Computed values

[r2SCAN+rVV10] cubic pyrochlore Ta2Ca2O7, Pt-for-Ta substitution (PtTa), 1-in-8 replacement: ΔE_sub = 9.91 eV
[GGA-PBEsol] PtMo2W in Amm2, Nb-for-Mo substitution (NbMo) (site 2 of 3), 1-in-16 replacement: DOS near E_F (about ±0.4 eV) = 0.837 states/eV per atom
[MS-PBEl] (10-10) Ga3PdCa3Ge2 surface in P-62m, 17.9 Å slab (remark: doubtful: it includes the strain energy of another functional's geometry): γ_surf = 0.92 J m⁻²
[MS-B86bl] Al3IrNb2 in P6_3/mmc: DOS near E_F (about ±0.4 eV) = 0.524 states/eV per atom
[optB88-vdW] K2Pd3Te4 in Fmmm: formation energy from the elements = -0.57 eV per atom
[GGA-PBEsol] Pd3Fe in I4/mmm, neutral Pd vacancy (VPd) (site 1 of 2), 32-atom supercell: DOS near E_F (about ±0.4 eV) = 0.881 states/eV per atom, spin polarization ratio near the Fermi energy = -32.80 %, net spin magnetisation per cell = 32.1 μB, largest local spin magnetic moment μ_spin = 3.320 μB
[HSE06] (11-20) ordered Ba0.5Sr0.5ZnSi0.5Sn0.5 surface in P3m1, 8.9 Å slab: computed electronic band gap = 0.66 eV
[r2SCAN+rVV10] (010) Al3NiRh2Zr2Hf surface in Amm2, 12.1 Å slab: γ_surf = 2.40 J m⁻²